Relaxed structures from a DFT study of these cases:
- a 2-atom Mn cluster on bare Si(100), with buckled dimers (p(2×2))
- a single Mn adatom on bare Si(100), with buckled dimers (p(2×2))
- a 3-atom Mn cluster on bare Si(100), with buckled dimers (p(2×2))
- a 4-atom Mn cluster on bare Si(100), with buckled dimers (p(2×2))
- a 5-atom Mn cluster on bare Si(100), with buckled dimers (p(2×2))
- a 6-atom Mn cluster on bare Si(100), with buckled dimers (p(2×2))

They can include metastable forms and reference structures, such as a clean host or a free molecule. Learned potentials proposed many of the starting structures, and made any amorphous part.

A slab (H16Mn2Si56, net moment 8 μB), relaxed in rev-vdW-DF2 with the first 32 atoms held:
74
Lattice="10.8715 0 0 0 10.8715 0 0 0 27.7" pbc="T T F"
H 0.814 0.798 2.007
H 6.227 0.815 2
H 1.92 1.904 2.007
H 7.338 1.927 2
H 3.515 3.532 2.007
H 8.969 3.509 2
H 4.622 4.638 2.007
H 10.08 4.621 2
H 6.25 6.233 2.007
H 0.791 6.251 2
H 7.356 7.34 2.007
H 1.903 7.362 2
H 3.533 8.945 2
H 8.951 8.968 2.007
H 4.644 10.056 2
H 10.057 10.074 2.007
Si 0 0 2.928
Si 5.436 0 2.928
Si 2.718 2.718 2.928
Si 8.154 2.718 2.928
Si 0 5.436 2.928
Si 5.436 5.436 2.928
Si 2.718 8.154 2.928
Si 8.154 8.154 2.928
Si 4.077 1.359 4.287
Si 9.513 1.359 4.287
Si 1.359 4.077 4.287
Si 6.795 4.077 4.287
Si 4.077 6.795 4.287
Si 9.513 6.795 4.287
Si 1.359 9.513 4.287
Si 6.795 9.513 4.287
Si 5.407 8.183 5.647
Si 8.161 0.006 5.656
Si 5.46 2.708 5.657
Si 10.827 2.763 5.653
Si 2.712 5.429 5.655
Si 8.178 5.412 5.653
Si 0.01 8.13 5.657
Si 2.721 10.868 5.655
Si 1.334 1.384 6.924
Si 6.79 6.8 6.911
Si 4.078 4.061 6.979
Si 9.529 9.512 6.979
Si 6.898 1.438 7.069
Si 9.501 4.089 7.132
Si 1.28 6.692 7.069
Si 4.067 9.523 7.082
Si 0.033 0.012 8.288
Si 2.707 2.685 8.288
Si 5.477 5.432 8.262
Si 8.158 8.113 8.262
Si 5.529 0.103 8.425
Si 2.615 8.061 8.425
Si 8.2 2.751 8.613
Si 10.839 5.39 8.613
Si 4.172 6.774 9.726
Si 6.816 9.418 9.726
Mn 3.989 9.601 9.739
Si 4.038 1.452 9.767
Si 6.681 4.171 9.847
Si 9.418 6.908 9.847
Si 1.266 9.552 9.767
Si 9.748 1.37 9.872
Si 1.348 3.842 9.872
Si 3.419 4.684 10.536
Si 8.906 10.17 10.536
Si 7.506 6.084 11.031
Si 2.471 0.248 11.161
Si 5.02 3.108 11.206
Si 5.706 7.883 11.21
Si 10.482 8.57 11.206
Si 0.613 2.105 11.435
Mn 4.09 9.499 12.308

A slab (H16Mn3Si56, net moment 5 μB), relaxed in r2SCAN+rVV10 with the first 32 atoms held:
75
Lattice="10.8715 0 0 0 10.8715 0 0 0 27.7" pbc="T T F"
H 0.814 0.798 2.007
H 6.227 0.815 2
H 1.92 1.904 2.007
H 7.338 1.927 2
H 3.515 3.532 2.007
H 8.969 3.509 2
H 4.622 4.638 2.007
H 10.08 4.621 2
H 6.25 6.233 2.007
H 0.791 6.251 2
H 7.356 7.34 2.007
H 1.903 7.362 2
H 3.533 8.945 2
H 8.951 8.968 2.007
H 4.644 10.056 2
H 10.057 10.074 2.007
Si 0 0 2.928
Si 5.436 0 2.928
Si 2.718 2.718 2.928
Si 8.154 2.718 2.928
Si 0 5.436 2.928
Si 5.436 5.436 2.928
Si 2.718 8.154 2.928
Si 8.154 8.154 2.928
Si 4.077 1.359 4.287
Si 9.513 1.359 4.287
Si 1.359 4.077 4.287
Si 6.795 4.077 4.287
Si 4.077 6.795 4.287
Si 9.513 6.795 4.287
Si 1.359 9.513 4.287
Si 6.795 9.513 4.287
Si 10.85 2.731 5.642
Si 2.72 5.446 5.646
Si 8.153 5.431 5.644
Si 0.023 8.143 5.643
Si 5.395 8.187 5.648
Si 2.738 10.841 5.649
Si 8.136 0.026 5.652
Si 5.469 2.688 5.652
Si 1.358 1.348 6.921
Si 4.107 4.073 6.937
Si 6.759 6.801 6.928
Si 9.509 9.518 6.93
Si 9.5 4.079 7.048
Si 1.405 6.83 7.048
Si 6.785 1.339 7.102
Si 4.061 9.51 7.106
Si 2.746 2.682 8.217
Si 8.11 8.184 8.227
Si 5.423 5.456 8.286
Si 0.018 10.853 8.268
Si 0.021 5.453 8.372
Si 8.148 2.737 8.493
Si 2.742 8.129 8.539
Si 5.431 10.855 8.515
Si 1.449 4.021 9.606
Si 9.447 6.874 9.612
Si 9.623 1.342 9.761
Si 4.013 1.428 9.751
Si 6.743 4.193 9.781
Si 4.176 6.718 9.816
Si 6.729 9.324 9.785
Si 1.275 9.542 9.774
Si 8.751 10.176 10.54
Mn 9.524 4.226 10.775
Si 2.186 0.519 10.908
Si 4.867 3.287 10.906
Si 7.622 6.047 11.03
Si 0.534 2.28 11.052
Si 3.139 4.964 11.065
Si 10.402 8.566 11.053
Si 5.819 7.69 11.254
Mn 0.995 4.421 12.212
Mn 9.726 6.463 12.236

A slab (H16Mn3Si56, net moment 15 μB), relaxed in r2SCAN+rVV10 with the first 32 atoms held:
75
Lattice="10.8715 0 0 0 10.8715 0 0 0 27.7" pbc="T T F"
H 0.814 0.798 2.007
H 6.227 0.815 2
H 1.92 1.904 2.007
H 7.338 1.927 2
H 3.515 3.532 2.007
H 8.969 3.509 2
H 4.622 4.638 2.007
H 10.08 4.621 2
H 6.25 6.233 2.007
H 0.791 6.251 2
H 7.356 7.34 2.007
H 1.903 7.362 2
H 3.533 8.945 2
H 8.951 8.968 2.007
H 4.644 10.056 2
H 10.057 10.074 2.007
Si 0 0 2.928
Si 5.436 0 2.928
Si 2.718 2.718 2.928
Si 8.154 2.718 2.928
Si 0 5.436 2.928
Si 5.436 5.436 2.928
Si 2.718 8.154 2.928
Si 8.154 8.154 2.928
Si 4.077 1.359 4.287
Si 9.513 1.359 4.287
Si 1.359 4.077 4.287
Si 6.795 4.077 4.287
Si 4.077 6.795 4.287
Si 9.513 6.795 4.287
Si 1.359 9.513 4.287
Si 6.795 9.513 4.287
Si 8.146 0.013 5.633
Si 5.454 2.705 5.633
Si 10.842 2.744 5.647
Si 8.176 5.411 5.647
Si 2.694 5.47 5.644
Si 0.039 8.126 5.644
Si 5.413 8.164 5.643
Si 2.724 10.853 5.644
Si 1.345 1.365 6.924
Si 4.087 4.098 6.907
Si 6.797 6.785 6.923
Si 9.538 9.519 6.908
Si 6.799 1.36 7.038
Si 9.537 4.105 7.096
Si 1.369 6.801 7.099
Si 4.02 9.46 7.062
Si 2.695 2.765 8.2
Si 8.2 8.13 8.2
Si 5.413 5.463 8.261
Si 0.026 10.85 8.262
Si 5.413 10.848 8.364
Si 8.155 2.719 8.463
Si 0.02 5.455 8.52
Si 2.699 8.134 8.556
Si 3.99 1.424 9.595
Si 6.86 9.425 9.595
Si 9.53 1.239 9.742
Si 6.675 4.095 9.741
Si 1.561 4.121 9.771
Si 4.097 6.645 9.802
Si 9.557 6.996 9.772
Si 1.209 9.533 9.802
Si 0.695 2.098 10.533
Si 7.533 6.133 10.529
Mn 6.673 1.238 10.622
Si 2.286 0.42 10.997
Si 4.88 3.192 11.018
Si 5.855 7.722 10.998
Si 8.626 10.317 11.018
Si 3.18 4.996 11.303
Si 10.431 8.617 11.302
Mn 4.388 1.014 12.216
Mn 6.446 9.826 12.219

A slab (H16Mn3Si56, net moment 3 μB), relaxed in r2SCAN+rVV10 with the first 32 atoms held:
75
Lattice="10.8715 0 0 0 10.8715 0 0 0 27.7" pbc="T T F"
H 0.814 0.798 2.007
H 6.227 0.815 2
H 1.92 1.904 2.007
H 7.338 1.927 2
H 3.515 3.532 2.007
H 8.969 3.509 2
H 4.622 4.638 2.007
H 10.08 4.621 2
H 6.25 6.233 2.007
H 0.791 6.251 2
H 7.356 7.34 2.007
H 1.903 7.362 2
H 3.533 8.945 2
H 8.951 8.968 2.007
H 4.644 10.056 2
H 10.057 10.074 2.007
Si 0 0 2.928
Si 5.436 0 2.928
Si 2.718 2.718 2.928
Si 8.154 2.718 2.928
Si 0 5.436 2.928
Si 5.436 5.436 2.928
Si 2.718 8.154 2.928
Si 8.154 8.154 2.928
Si 4.077 1.359 4.287
Si 9.513 1.359 4.287
Si 1.359 4.077 4.287
Si 6.795 4.077 4.287
Si 4.077 6.795 4.287
Si 9.513 6.795 4.287
Si 1.359 9.513 4.287
Si 6.795 9.513 4.287
Si 5.468 2.691 5.644
Si 10.859 2.721 5.632
Si 2.721 5.449 5.65
Si 8.155 5.425 5.635
Si 0.022 8.144 5.642
Si 5.396 8.187 5.646
Si 2.746 10.837 5.648
Si 8.131 0.025 5.651
Si 1.361 1.339 6.917
Si 4.103 4.064 6.937
Si 6.764 6.797 6.915
Si 9.522 9.532 6.93
Si 9.497 4.058 7.029
Si 6.765 1.331 7.104
Si 1.42 6.853 7.059
Si 4.075 9.511 7.119
Si 2.766 2.655 8.211
Si 8.111 8.184 8.197
Si 0.024 5.444 8.334
Si 5.446 5.436 8.272
Si 0.037 10.849 8.269
Si 8.145 2.707 8.477
Si 5.399 0.009 8.554
Si 2.716 8.191 8.565
Si 1.479 4.018 9.579
Si 9.451 6.886 9.575
Si 9.604 1.275 9.736
Si 3.895 1.376 9.827
Si 6.744 4.16 9.77
Si 4.146 6.698 9.783
Si 6.875 9.432 9.77
Si 1.314 9.665 9.844
Mn 9.7 4.13 10.469
Si 0.548 2.221 10.935
Si 4.873 3.239 10.886
Si 6.024 7.567 10.921
Si 8.751 10.273 10.897
Si 3.177 4.939 11.029
Si 10.439 8.571 11.04
Si 7.782 5.895 11.072
Si 2.273 0.441 11.335
Mn 10.109 6.328 12.019
Mn 1.104 4.314 12.2

A slab (H16Mn3Si56, net moment 3 μB), relaxed in r2SCAN+rVV10 with the first 32 atoms held:
75
Lattice="10.8715 0 0 0 10.8715 0 0 0 27.7" pbc="T T F"
H 0.814 0.798 2.007
H 6.227 0.815 2
H 1.92 1.904 2.007
H 7.338 1.927 2
H 3.515 3.532 2.007
H 8.969 3.509 2
H 4.622 4.638 2.007
H 10.08 4.621 2
H 6.25 6.233 2.007
H 0.791 6.251 2
H 7.356 7.34 2.007
H 1.903 7.362 2
H 3.533 8.945 2
H 8.951 8.968 2.007
H 4.644 10.056 2
H 10.057 10.074 2.007
Si 0 0 2.928
Si 5.436 0 2.928
Si 2.718 2.718 2.928
Si 8.154 2.718 2.928
Si 0 5.436 2.928
Si 5.436 5.436 2.928
Si 2.718 8.154 2.928
Si 8.154 8.154 2.928
Si 4.077 1.359 4.287
Si 9.513 1.359 4.287
Si 1.359 4.077 4.287
Si 6.795 4.077 4.287
Si 4.077 6.795 4.287
Si 9.513 6.795 4.287
Si 1.359 9.513 4.287
Si 6.795 9.513 4.287
Si 10.856 2.721 5.632
Si 2.721 5.45 5.641
Si 8.152 5.426 5.634
Si 0.021 8.151 5.641
Si 5.402 8.191 5.649
Si 8.133 0.013 5.651
Si 5.456 2.691 5.65
Si 2.75 10.843 5.651
Si 1.36 1.345 6.916
Si 4.089 4.071 6.942
Si 6.772 6.8 6.916
Si 9.513 9.518 6.942
Si 9.486 4.054 7.019
Si 1.465 6.894 7.044
Si 6.755 1.313 7.095
Si 4.103 9.542 7.124
Si 2.715 2.696 8.23
Si 0.054 5.489 8.248
Si 8.131 8.149 8.227
Si 0.011 0.004 8.254
Si 5.441 5.443 8.255
Si 8.093 2.656 8.491
Si 2.781 8.212 8.563
Si 5.436 10.866 8.609
Si 1.424 4.022 9.646
Si 9.455 6.854 9.643
Si 9.594 1.26 9.769
Si 3.941 1.474 9.833
Si 6.694 4.153 9.766
Mn 9.657 4.224 9.828
Si 4.173 6.683 9.783
Si 6.917 9.373 9.836
Si 1.251 9.601 9.783
Si 4.769 3.377 10.949
Si 2.024 0.659 10.971
Si 6.1 7.457 10.973
Si 8.818 10.206 10.956
Si 0.291 2.463 11.124
Si 3.017 5.083 11.107
Si 7.894 5.721 11.121
Si 10.52 8.445 11.103
Mn 0.594 6.023 11.414
Mn 9.546 4.107 12.332

A slab (H16Mn3Si56, net moment 3 μB), relaxed in PBEsol with the first 32 atoms held:
75
Lattice="10.8715 0 0 0 10.8715 0 0 0 27.7" pbc="T T F"
H 0.814 0.798 2.007
H 6.227 0.815 2
H 1.92 1.904 2.007
H 7.338 1.927 2
H 3.515 3.532 2.007
H 8.969 3.509 2
H 4.622 4.638 2.007
H 10.08 4.621 2
H 6.25 6.233 2.007
H 0.791 6.251 2
H 7.356 7.34 2.007
H 1.903 7.362 2
H 3.533 8.945 2
H 8.951 8.968 2.007
H 4.644 10.056 2
H 10.057 10.074 2.007
Si 0 0 2.928
Si 5.436 0 2.928
Si 2.718 2.718 2.928
Si 8.154 2.718 2.928
Si 0 5.436 2.928
Si 5.436 5.436 2.928
Si 2.718 8.154 2.928
Si 8.154 8.154 2.928
Si 4.077 1.359 4.287
Si 9.513 1.359 4.287
Si 1.359 4.077 4.287
Si 6.795 4.077 4.287
Si 4.077 6.795 4.287
Si 9.513 6.795 4.287
Si 1.359 9.513 4.287
Si 6.795 9.513 4.287
Si 8.129 0.026 5.647
Si 5.469 2.685 5.649
Si 10.861 2.72 5.629
Si 2.725 5.448 5.636
Si 8.144 5.436 5.632
Si 0.024 8.144 5.635
Si 5.392 8.192 5.644
Si 2.748 10.837 5.643
Si 1.365 1.337 6.918
Si 4.102 4.07 6.932
Si 6.752 6.801 6.925
Si 9.515 9.526 6.92
Si 9.477 4.051 7
Si 1.454 6.874 7.034
Si 6.768 1.326 7.107
Si 4.078 9.522 7.11
Si 2.743 2.691 8.228
Si 0.015 5.458 8.227
Si 8.093 8.21 8.217
Si 5.414 5.445 8.289
Si 0.029 10.842 8.26
Si 8.139 2.712 8.471
Si 2.756 8.186 8.557
Si 5.412 10.87 8.557
Si 1.403 4.05 9.548
Si 9.465 6.853 9.495
Si 9.636 1.334 9.728
Si 3.879 1.349 9.836
Si 6.814 4.21 9.767
Si 4.212 6.761 9.817
Si 6.732 9.311 9.845
Si 1.335 9.652 9.803
Mn 9.782 4.188 10.188
Si 8.84 10.089 10.447
Si 4.711 3.418 10.507
Si 0.523 2.28 11.008
Si 3.058 5.06 11.008
Si 7.818 5.941 11.046
Si 10.507 8.471 10.982
Si 2.191 0.467 11.307
Si 5.936 7.582 11.295
Mn 10.132 6.162 11.734
Mn 0.868 4.473 11.86

A slab (H16Mn3Si56, net moment 3 μB), relaxed in rev-vdW-DF2 with the first 32 atoms held:
75
Lattice="10.8715 0 0 0 10.8715 0 0 0 27.7" pbc="T T F"
H 0.814 0.798 2.007
H 6.227 0.815 2
H 1.92 1.904 2.007
H 7.338 1.927 2
H 3.515 3.532 2.007
H 8.969 3.509 2
H 4.622 4.638 2.007
H 10.08 4.621 2
H 6.25 6.233 2.007
H 0.791 6.251 2
H 7.356 7.34 2.007
H 1.903 7.362 2
H 3.533 8.945 2
H 8.951 8.968 2.007
H 4.644 10.056 2
H 10.057 10.074 2.007
Si 0 0 2.928
Si 5.436 0 2.928
Si 2.718 2.718 2.928
Si 8.154 2.718 2.928
Si 0 5.436 2.928
Si 5.436 5.436 2.928
Si 2.718 8.154 2.928
Si 8.154 8.154 2.928
Si 4.077 1.359 4.287
Si 9.513 1.359 4.287
Si 1.359 4.077 4.287
Si 6.795 4.077 4.287
Si 4.077 6.795 4.287
Si 9.513 6.795 4.287
Si 1.359 9.513 4.287
Si 6.795 9.513 4.287
Si 10.861 2.717 5.639
Si 8.149 5.43 5.641
Si 8.129 0.025 5.661
Si 5.467 2.691 5.659
Si 2.724 5.447 5.66
Si 0.016 8.149 5.654
Si 5.394 8.191 5.655
Si 2.748 10.838 5.659
Si 1.364 1.339 6.939
Si 6.758 6.8 6.936
Si 4.102 4.063 6.966
Si 9.485 4.051 7.027
Si 9.518 9.539 6.958
Si 6.769 1.332 7.126
Si 1.432 6.864 7.068
Si 4.081 9.518 7.141
Si 8.093 8.198 8.233
Si 2.751 2.668 8.258
Si 0.022 5.439 8.307
Si 5.445 5.44 8.308
Si 0.035 10.857 8.302
Si 8.149 2.708 8.508
Si 5.401 0.018 8.595
Si 2.726 8.194 8.593
Si 1.452 4.038 9.617
Si 9.46 6.878 9.567
Si 9.617 1.295 9.783
Si 6.754 4.157 9.806
Si 4.151 6.707 9.83
Si 6.863 9.431 9.841
Si 3.89 1.382 9.888
Si 1.328 9.67 9.869
Mn 9.77 4.208 10.316
Si 4.849 3.276 10.925
Si 8.778 10.262 10.932
Si 0.511 2.275 11.034
Si 6.024 7.56 11.023
Si 3.138 4.973 11.099
Si 7.816 5.87 11.104
Si 10.472 8.537 11.063
Si 2.241 0.455 11.396
Mn 10.148 6.248 11.853
Mn 0.97 4.447 12.077

A slab (H16Mn3Si56, net moment 2.8 μB), relaxed in PBEsol with the first 32 atoms held:
75
Lattice="10.8715 0 0 0 10.8715 0 0 0 27.7" pbc="T T F"
H 0.814 0.798 2.007
H 6.227 0.815 2
H 1.92 1.904 2.007
H 7.338 1.927 2
H 3.515 3.532 2.007
H 8.969 3.509 2
H 4.622 4.638 2.007
H 10.08 4.621 2
H 6.25 6.233 2.007
H 0.791 6.251 2
H 7.356 7.34 2.007
H 1.903 7.362 2
H 3.533 8.945 2
H 8.951 8.968 2.007
H 4.644 10.056 2
H 10.057 10.074 2.007
Si 0 0 2.928
Si 5.436 0 2.928
Si 2.718 2.718 2.928
Si 8.154 2.718 2.928
Si 0 5.436 2.928
Si 5.436 5.436 2.928
Si 2.718 8.154 2.928
Si 8.154 8.154 2.928
Si 4.077 1.359 4.287
Si 9.513 1.359 4.287
Si 1.359 4.077 4.287
Si 6.795 4.077 4.287
Si 4.077 6.795 4.287
Si 9.513 6.795 4.287
Si 1.359 9.513 4.287
Si 6.795 9.513 4.287
Si 10.848 2.733 5.647
Si 2.722 5.448 5.624
Si 8.164 5.417 5.647
Si 0.017 8.153 5.624
Si 5.396 8.196 5.64
Si 2.755 10.837 5.64
Si 8.128 0.017 5.651
Si 5.457 2.688 5.651
Si 1.358 1.333 6.899
Si 4.088 4.079 6.928
Si 6.764 6.798 6.898
Si 9.519 9.52 6.929
Si 1.475 6.907 6.998
Si 6.75 1.311 7.103
Si 9.479 4.048 7.07
Si 4.103 9.543 7.112
Si 2.731 2.683 8.208
Si 0.088 5.525 8.247
Si 5.424 5.454 8.249
Si 8.118 8.167 8.208
Si 0.019 10.86 8.25
Si 8.069 2.634 8.54
Si 2.776 8.213 8.541
Si 5.42 10.857 8.621
Si 1.324 3.942 9.564
Si 9.377 6.762 9.564
Si 9.575 1.225 9.763
Si 6.661 4.141 9.763
Mn 9.621 4.186 9.753
Si 4.209 6.744 9.778
Si 1.31 9.647 9.78
Si 3.801 1.345 9.864
Si 6.778 9.237 9.864
Si 4.494 3.477 10.527
Si 8.909 9.93 10.527
Mn 0.481 5.917 10.787
Si 2.892 5.163 11.001
Si 10.597 8.33 11
Si 0.271 2.417 11.085
Si 7.854 5.707 11.086
Si 2.012 0.569 11.257
Si 6.003 7.445 11.254
Mn 9.841 4.405 11.973

A slab (H16Mn3Si56, net moment 3 μB), relaxed in rev-vdW-DF2 with the first 32 atoms held:
75
Lattice="10.8715 0 0 0 10.8715 0 0 0 27.7" pbc="T T F"
H 0.814 0.798 2.007
H 6.227 0.815 2
H 1.92 1.904 2.007
H 7.338 1.927 2
H 3.515 3.532 2.007
H 8.969 3.509 2
H 4.622 4.638 2.007
H 10.08 4.621 2
H 6.25 6.233 2.007
H 0.791 6.251 2
H 7.356 7.34 2.007
H 1.903 7.362 2
H 3.533 8.945 2
H 8.951 8.968 2.007
H 4.644 10.056 2
H 10.057 10.074 2.007
Si 0 0 2.928
Si 5.436 0 2.928
Si 2.718 2.718 2.928
Si 8.154 2.718 2.928
Si 0 5.436 2.928
Si 5.436 5.436 2.928
Si 2.718 8.154 2.928
Si 8.154 8.154 2.928
Si 4.077 1.359 4.287
Si 9.513 1.359 4.287
Si 1.359 4.077 4.287
Si 6.795 4.077 4.287
Si 4.077 6.795 4.287
Si 9.513 6.795 4.287
Si 1.359 9.513 4.287
Si 6.795 9.513 4.287
Si 10.855 2.725 5.647
Si 8.157 5.426 5.648
Si 2.718 5.453 5.649
Si 0.022 8.149 5.648
Si 8.133 0.01 5.663
Si 5.451 2.692 5.66
Si 5.399 8.193 5.656
Si 2.752 10.84 5.658
Si 1.366 1.346 6.931
Si 6.776 6.808 6.932
Si 4.092 4.082 6.961
Si 9.523 9.521 6.963
Si 6.739 1.301 7.109
Si 9.483 4.051 7.053
Si 1.473 6.905 7.06
Si 4.096 9.535 7.14
Si 2.727 2.699 8.265
Si 0.061 5.493 8.265
Si 5.426 5.471 8.285
Si 8.136 8.163 8.268
Si 0.036 10.862 8.286
Si 8.072 2.642 8.512
Si 2.778 8.21 8.599
Si 5.423 10.86 8.638
Si 1.374 3.991 9.672
Si 9.419 6.798 9.669
Si 9.605 1.283 9.793
Si 6.711 4.17 9.797
Mn 9.639 4.193 9.812
Si 4.236 6.755 9.841
Si 1.322 9.669 9.842
Si 3.824 1.345 9.912
Si 6.784 9.265 9.912
Si 4.597 3.437 10.651
Si 8.871 10.043 10.651
Si 2.968 5.145 11.101
Si 10.574 8.407 11.093
Si 0.274 2.467 11.186
Si 7.887 5.717 11.187
Mn 0.443 5.908 11.242
Si 2.085 0.535 11.402
Si 5.974 7.524 11.394
Mn 9.66 4.245 12.3

A slab (H16Mn4Si56), relaxed in r2SCAN+rVV10 with the first 32 atoms held:
76
Lattice="10.8715 0 0 0 10.8715 0 0 0 27.7" pbc="T T F"
H 0.814 0.798 2.007
H 6.227 0.815 2
H 1.92 1.904 2.007
H 7.338 1.927 2
H 3.515 3.532 2.007
H 8.969 3.509 2
H 4.622 4.638 2.007
H 10.08 4.621 2
H 6.25 6.233 2.007
H 0.791 6.251 2
H 7.356 7.34 2.007
H 1.903 7.362 2
H 3.533 8.945 2
H 8.951 8.968 2.007
H 4.644 10.056 2
H 10.057 10.074 2.007
Si 0 0 2.928
Si 5.436 0 2.928
Si 2.718 2.718 2.928
Si 8.154 2.718 2.928
Si 0 5.436 2.928
Si 5.436 5.436 2.928
Si 2.718 8.154 2.928
Si 8.154 8.154 2.928
Si 4.077 1.359 4.287
Si 9.513 1.359 4.287
Si 1.359 4.077 4.287
Si 6.795 4.077 4.287
Si 4.077 6.795 4.287
Si 9.513 6.795 4.287
Si 1.359 9.513 4.287
Si 6.795 9.513 4.287
Si 2.706 0 5.646
Si 8.159 0.018 5.639
Si 5.46 2.712 5.642
Si 5.406 8.166 5.634
Si 10.832 2.745 5.654
Si 8.176 5.398 5.651
Si 2.709 5.458 5.657
Si 0.037 8.123 5.652
Si 4.086 4.083 6.948
Si 6.783 6.783 6.906
Si 9.545 9.518 6.925
Si 1.318 1.364 6.952
Si 6.853 1.408 7.04
Si 4.05 9.51 7.035
Si 9.501 4.063 7.114
Si 1.354 6.766 7.102
Si 2.683 2.747 8.246
Si 8.171 8.129 8.17
Si 5.443 0.033 8.324
Si 5.487 5.409 8.291
Si -0.001 10.859 8.314
Si 10.865 5.418 8.513
Si 2.721 8.159 8.503
Si 8.188 2.678 8.566
Si 4.025 1.431 9.617
Si 6.847 9.463 9.551
Si 9.424 6.892 9.676
Si 9.626 1.251 9.849
Si 1.29 3.892 9.807
Si 6.745 4.115 9.816
Si 4.202 6.756 9.776
Si 1.324 9.61 9.814
Si 3.33 4.714 10.542
Mn 4.176 9.645 10.674
Si 6.06 7.671 10.992
Si 10.438 8.573 11.035
Si 8.611 10.255 10.983
Si 2.234 0.58 11.071
Si 4.99 3.114 11.074
Si 7.748 5.876 11.053
Si 0.415 2.224 11.261
Mn 4.383 0.959 12.205
Mn 6.494 9.767 12.177
Mn 8.603 7.757 12.387

A slab (H16Mn4Si56, net moment 10 μB), relaxed in r2SCAN+rVV10 with the first 32 atoms held:
76
Lattice="10.8715 0 0 0 10.8715 0 0 0 27.7" pbc="T T F"
H 0.814 0.798 2.007
H 6.227 0.815 2
H 1.92 1.904 2.007
H 7.338 1.927 2
H 3.515 3.532 2.007
H 8.969 3.509 2
H 4.622 4.638 2.007
H 10.08 4.621 2
H 6.25 6.233 2.007
H 0.791 6.251 2
H 7.356 7.34 2.007
H 1.903 7.362 2
H 3.533 8.945 2
H 8.951 8.968 2.007
H 4.644 10.056 2
H 10.057 10.074 2.007
Si 0 0 2.928
Si 5.436 0 2.928
Si 2.718 2.718 2.928
Si 8.154 2.718 2.928
Si 0 5.436 2.928
Si 5.436 5.436 2.928
Si 2.718 8.154 2.928
Si 8.154 8.154 2.928
Si 4.077 1.359 4.287
Si 9.513 1.359 4.287
Si 1.359 4.077 4.287
Si 6.795 4.077 4.287
Si 4.077 6.795 4.287
Si 9.513 6.795 4.287
Si 1.359 9.513 4.287
Si 6.795 9.513 4.287
Si 8.138 0.032 5.65
Si 10.851 2.721 5.64
Si 2.733 5.435 5.647
Si 8.15 5.419 5.635
Si 0.029 8.144 5.633
Si 5.392 8.19 5.649
Si 5.467 2.697 5.656
Si 2.733 10.844 5.656
Si 1.351 1.346 6.939
Si 6.757 6.787 6.907
Si 9.523 9.521 6.914
Si 4.114 4.074 6.967
Si 9.483 4.053 7.038
Si 1.419 6.831 7.026
Si 6.787 1.353 7.099
Si 4.065 9.525 7.114
Si 2.742 2.672 8.25
Si 8.114 8.172 8.159
Si 10.848 0.014 8.291
Si 0.028 5.441 8.312
Si 5.442 5.468 8.311
Si 5.434 0.008 8.514
Si 8.119 2.748 8.535
Si 2.721 8.144 8.534
Si 9.48 6.887 9.532
Si 1.452 4.051 9.62
Si 6.89 9.417 9.678
Si 9.569 1.301 9.8
Si 4.152 1.549 9.808
Si 6.647 4.162 9.842
Si 4.107 6.689 9.817
Si 1.224 9.517 9.791
Si 2.106 0.694 10.485
Mn 9.585 4.259 10.497
Si 7.679 6.066 10.975
Si 5.863 7.731 11.026
Si 10.251 8.628 11.008
Si 0.475 2.322 11.063
Si 3.187 4.899 11.074
Si 8.561 10.424 11.057
Si 4.984 3.213 11.294
Mn 9.844 6.451 12.107
Mn 1.001 4.582 12.202
Mn 7.739 8.54 12.383

A slab (H16Mn4Si56), relaxed in r2SCAN+rVV10 with the first 32 atoms held:
76
Lattice="10.8715 0 0 0 10.8715 0 0 0 27.7" pbc="T T F"
H 0.814 0.798 2.007
H 6.227 0.815 2
H 1.92 1.904 2.007
H 7.338 1.927 2
H 3.515 3.532 2.007
H 8.969 3.509 2
H 4.622 4.638 2.007
H 10.08 4.621 2
H 6.25 6.233 2.007
H 0.791 6.251 2
H 7.356 7.34 2.007
H 1.903 7.362 2
H 3.533 8.945 2
H 8.951 8.968 2.007
H 4.644 10.056 2
H 10.057 10.074 2.007
Si 0 0 2.928
Si 5.436 0 2.928
Si 2.718 2.718 2.928
Si 8.154 2.718 2.928
Si 0 5.436 2.928
Si 5.436 5.436 2.928
Si 2.718 8.154 2.928
Si 8.154 8.154 2.928
Si 4.077 1.359 4.287
Si 9.513 1.359 4.287
Si 1.359 4.077 4.287
Si 6.795 4.077 4.287
Si 4.077 6.795 4.287
Si 9.513 6.795 4.287
Si 1.359 9.513 4.287
Si 6.795 9.513 4.287
Si 8.158 0.01 5.636
Si 5.45 2.718 5.636
Si 5.419 8.152 5.645
Si 2.712 10.859 5.645
Si 10.835 2.749 5.658
Si 8.181 5.404 5.659
Si 2.696 5.468 5.656
Si 0.036 8.128 5.656
Si 1.332 1.366 6.938
Si 4.078 4.093 6.933
Si 6.798 6.771 6.938
Si 9.532 9.51 6.933
Si 6.829 1.39 7.021
Si 4.027 9.467 7.04
Si 9.537 4.105 7.129
Si 1.345 6.778 7.119
Si 2.666 2.771 8.22
Si 8.207 8.101 8.22
Si 5.423 5.446 8.284
Si 0.01 10.859 8.284
Si 5.433 10.869 8.312
Si 8.15 2.714 8.513
Si 0.012 5.447 8.587
Si 2.705 8.142 8.555
Si 4.016 1.426 9.569
Si 6.861 9.452 9.569
Si 9.546 1.234 9.793
Si 1.538 4.077 9.807
Si 6.67 4.11 9.794
Si 4.116 6.65 9.831
Si 9.512 6.973 9.807
Si 1.214 9.552 9.83
Mn 4.093 9.529 10.672
Si 0.568 2.189 10.843
Si 7.625 6.003 10.844
Mn 6.797 1.364 10.861
Si 2.263 0.51 11.008
Si 4.833 3.196 11.038
Si 5.946 7.699 11.008
Si 8.631 10.27 11.037
Si 3.172 4.996 11.29
Si 10.43 8.609 11.289
Mn 4.429 0.993 12.097
Mn 6.429 9.866 12.096
